Within DD-r2SCAN, a complex of a substitutional Pt dopant and a substitutional S dopant in Si (net spin 1 μB at charge -1 and 0 μB at charge -2, in a metastable form at charge -1) (remark: it has rearranged away from the named sites; one charge is never the lowest (negative U); such values missed their lab check) is found to have a vertical photoluminescence energy for electron capture at charge -1 of 0.61 eV and a vertical absorption energy for exciting a valence band electron to the defect at charge -1 of 0.54 eV.
A complex of substitutional Mg on the Hf site and a vacant O site in monoclinic HfO2 (space group P2_1/c) (on the O site with 3 Hf neighbours at a mean 2.08 Å, net spin 0 μB at charge +2 and 1 μB at charge +1) was studied in HISS (remark: one charge is never the lowest (negative U); such values missed their lab check), where its vertical photoluminescence energy for electron capture at charge +2 equals 0.45 eV.
Within DFT-HSE06, a complex of substitutional Ge on the Al site and a vacant N site in AlN (net spin 0 μB at charge +2 and 1 μB at charge +1) (remark: such energies were too low in their lab check) is found to have a vertical photoluminescence energy for electron capture at charge +2 of 1.56 eV, a vertical electron photoionization energy of the defect in charge state +1 of 3.52 eV, a photon energy of vertical emission on hole capture at charge +1, if radiative of 2.07 eV and a vertical absorption energy for exciting a valence band electron to the defect at charge +2 of 4.04 eV.
Within DD-r2SCAN, a complex of substitutional S on the O site and a vacant O site in beta-Ga2O3 (space group C2/m) (on the O site with 3 Ga neighbours at a mean 1.91 Å and the O site with 3 Ga neighbours at a mean 1.91 Å, net spin 0 μB at charge +2 and 1 μB at charge +1, in a metastable form at charge +2) (remark: one charge is never the lowest (negative U); the host also self-traps holes; such values missed their lab check) is found to have a photon energy of vertical emission on hole capture at charge +1, if radiative of 2.44 eV.